According to non-SCC DFTB (tight binding), the (100) silica surface (P2<sub>1</sub>) (4.4 Å film) has a surface energy of 0.71 J/m². As measured, SiO2 (phase not stated) has a mean surface energy of 0.307 J/m² (silica).
At the LDA level, the (010) surface of MnP-type PdSi (Pnma) (6.9 Å film) shows a surface energy of 1.84 J/m².
According to SevenNet-l3i5 (machine-learned potential), the (111) surface of auricupride (AuCu<sub>3</sub>) (4.3 Å film) has a surface energy of 1.08 J/m².
According to GGA-PBE, the (010) PtNiSi<sub>2</sub> surface (Pmc2<sub>1</sub>) (5.9 Å film) has a surface energy of 1.92 J/m².
According to SevenNet-0 (machine-learned potential), the (100) surface of NaYBi (I4/mmm) (7.2 Å film) has a surface energy of 0.44 J/m².
According to LDA, the (100) polar orthorhombic zirconia surface (5.3 Å film) has a surface energy of 1.58 J/m². In the lab, ZrO2 (monoclinic, P21/c) shows a mean surface energy of 2.9 J/m² (surface enthalpy, hydrated surface, averaged over facets, calorimetry on nanoparticles).
At the PET-MAD-S 1.6+D3(BJ) (machine-learned potential) level, the (10-11) magnesium metasilicate ilmenite surface (15.6 Å film) shows a surface energy of 2.16 J/m².
At the MACE-MPA-0 (machine-learned potential) level, the (100) tetragonal tungsten disilicide surface (I4/mmm) (4.8 Å film) shows a surface energy of 2.51 J/m².
According to LDA, the (111) fluorite-type cobalt disilicide surface (Fm-3m) (15.4 Å film) (remark: doubtful: it includes the strain energy of another functional's geometry) has a surface energy of 1.86 J/m².
According to GGA-PBEsol, the (001) TeSe surface (P4/mmm) (9.4 Å film) has a surface energy of 0.20 J/m².
According to PET-OMat-S (machine-learned potential), the (110) surface of chalcopyrite ZnSnP2 (I-42d) (4.0 Å film) has a surface energy of 0.57 J/m².
According to SCC-DFTB (tight binding), the (110) surface of β-tin Si (I41/amd) (6.8 Å film) has a surface energy of 1.12 J/m². As measured, Si (Fd-3m) has a surface energy of 1.81 J/m² (single crystal, (110) face, double cantilever beam).
At the LDA level, the (010) Li<sub>3</sub>Zn<sub>2</sub>SbO<sub>6</sub> surface (C2/m) (9.0 Å film) shows a surface energy of 1.20 J/m².
At the SevenNet-0 (machine-learned potential) level, the (11-20) CuYOS surface (R3m) (5.7 Å film) shows a surface energy of 0.76 J/m².
According to GGA-PBEsol, the (110) ordered Hf<sub>0.5</sub>Zr<sub>0.5</sub>N surface (P4/mmm) (9.1 Å film) (remark: doubtful: it includes the strain energy of another functional's geometry) has a surface energy of 1.72 J/m².
At the r²SCAN level, the (010) B<sub>3</sub>SbAs<sub>2</sub> surface (Imm2) (20.9 Å film) shows a surface energy of 1.62 J/m².
At the GGA-PBEsol level, the (10-10) ZrVC<sub>2</sub> surface (R-3m) (4.5 Å film) shows a surface energy of 3.69 J/m².
At the PET-OMat-S (machine-learned potential) level, the (101) diiron boride surface (I4/mcm) (8.0 Å film) shows a surface energy of 2.73 J/m².
At the GGA-PBEsol level, the (100) tantalum diarsenide surface (C2/m) (12.2 Å film) shows a surface energy of 1.74 J/m².
According to r²SCAN, the (110) TaReS<sub>2</sub>Te<sub>2</sub> surface (Imm2) (15.3 Å film) (remark: doubtful: it includes the strain energy of another functional's geometry) has a surface energy of 0.46 J/m².
According to PET-OMat-S (machine-learned potential), the (11-20) VSiC<sub>2</sub> surface (R3m) (7.7 Å film) has a surface energy of 2.10 J/m².
According to MACE-MPA-0 (machine-learned potential), the (11-20) CoAgCu<sub>2</sub> surface (P-6m2) (5.2 Å film) has a surface energy of 1.15 J/m².
At the MACE-MPA-0 (machine-learned potential) level, the (111) surface of Cu (Fm-3m) (16.8 Å film) shows a surface energy of 1.23 J/m². Experiment gives Cu (Fm-3m) a mean surface energy of 1.65 J/m² (solid-vapor).
According to LDA, the (001) surface of NiSi (Pmmn) (18.7 Å film) (remark: doubtful: it includes the strain energy of another functional's geometry) has a surface energy of 2.23 J/m².